Simulation summary

crystal  symmetry  functional  result
HfNbFeSi2  C2/m  DFT-r2SCAN  occupation n_3p per Si atom 2.9; occupied Si 3p band center relative to the Fermi level -3.92 eV
La8Ga2Ge  C2/m  DFT-r2SCAN  imaginary part of the dielectric constant due to interband transitions at 3 eV 12; imaginary part of the dielectric constant due to interband transitions at 5 eV 5.0
Nb4GaB  P4/mcc  DFT-r2SCAN  average imaginary part of the interband relative permittivity (800–2500 nm) 39
Ca2C3  Fdd2  r²SCAN + SOC  spin splitting of the valence band 2 meV; conduction band spin-splitting energy 0.00 meV
Zr6In2ON  I4/mmm  DFT-r2SCAN  mean Zr Bader volume 17.3 Å3; mean In Bader volume 28.6 Å3; mean O Bader volume 10.5 Å3; mean N Bader volume 12.1 Å3
C11H15N5O3  P-1  DFT-HSE06  theoretical bandgap energy 3.9 eV
BaCuRu5O11  P6_3mc  r²SCAN + SOC  magnetocrystalline anisotropy K -2.78 MJ/m³; magnetocrystalline anisotropy (MCA) -0.60 meV per magnetic atom
Ca2HfTaN4  P2/m  DFT-r2SCAN  ħω_p 4.45 eV; Fermi velocity vF (rms) 7.05 ×10⁵ m/s; ρ0λ product 17.9 ×10⁻¹⁶ Ω m²; ħω_p,min 4.10 eV; plasma frequency along the direction where it is highest 4.84 eV; ρ0λ along the best axis 15.7 ×10⁻¹⁶ Ω m²
Ca2CrTaO6  P2_1/m  r²SCAN+U  occupation n_3d per Cr atom 4.1; Cr 3d-band center vs. VBM (occupied states) -2.08 eV; occupation n_5d per Ta atom 2.4; Ta 5d-band center vs. VBM (occupied states) -4.97 eV; occupation n_2p per O atom 5.1; O 2p-band center vs. VBM (occupied states) -3.24 eV
TlFeSe2  C2/m  r²SCAN+rVV10 shifted to the HSE06 gap  RI at 589 nm (vibration direction 30° from a) 3.75; refractive index at 589 nm for light polarized along b 4.09; 589 nm refractive index for polarization 59° off the c-axis 4.11
La2Zn2SbAsO2  P4mm  r²SCAN + SOC  spin splitting of the valence band 0.00 meV; conduction band spin-splitting energy 0.00 meV
Hf4GeSi  I422  DFT-r2SCAN  formation energy -0.8 eV/atom
Na2LiP  P6_3/mmc  DFT-r2SCAN  effective mass of electrons in the (001) plane 0.25 mₑ; c-axis electron effective mass 0.15 mₑ
AlSO2Cl3  P-1  DFT-HSE06  theoretical smallest valence-to-conduction band separation at the same k-point 5.44 eV; theoretical Eg^SOC 5.39 eV
CsNI  C2/m  r²SCAN+rVV10  DOS effective mass md* of the conduction band 5.5 mₑ; 300 K effective density of conduction-band states NC 3.2e+20 cm^-3; energy offset of the second conduction band from the first 0.04 eV; mh* 2.3 mₑ; hole density-of-states effective mass 6.5 mₑ; effective valence band density of states (300 K) 4.1e+20 cm^-3
KAu(IO3)4  P1  DFT-r2SCAN  occupation n_2p per O atom 4.9; O 2p-band center vs. VBM (occupied states) -2.22 eV